{"compound": "hydroxylated monoclinic HfO2(-111) surface (2.3 terminal OH/nm², 2.3 bridging OH/nm²)", "system": "O atom (in C8H19HfO3; bonded to H and Hf, and to Hf of the surface) of the adsorbed product of the step O-Hf(OtBu)3* + H2O → O-Hf(OH)(OtBu)2* + tBuOH (earlier: Hf(OtBu)4 binds at O-H and loses OtBu as tBuOH), θ = 0.76 nm⁻²", "method": "r2SCAN ΔSCF on r2SCAN+rVV10 geometries", "remark": "not checked against measurements; the product may have lower forms", "core-level O 1s binding-energy shift (relative to O bonded to 2 H in gaseous H2O) [eV]": -2.53, "initial-state part of the O 1s shift (relative to O bonded to 2 H in gaseous H2O) [eV]": 0.65, "final-state (screening) part of the O 1s shift (relative to O bonded to 2 H in gaseous H2O) [eV]": -3.18}
{"compound": "hydroxylated h-La2O3(0001) with 10.0 OH nm⁻²", "system": "surface O atom (bonded to H and 2 La, and to Hf of the adsorbate; 0.1 Å above the adsorbate-free surface's top heavy atom) beside intact adsorbed HfCl4, θ = 0.83 nm⁻²", "method": "r2SCAN ΔSCF on r2SCAN+rVV10 geometries", "remark": "its lab check passed, but had no case like this; one of several forms of this termination; the surface is metastable, as it has a lower form; the substrate's O line converged slowly; a bond of the surface opens; a little less sure, as it converged slowly", "core-level O 1s binding-energy shift (relative to the substrate's own line) [eV]": 3.01, "final-state (screening) part of the O 1s shift (relative to the substrate's own line) [eV]": 1.25}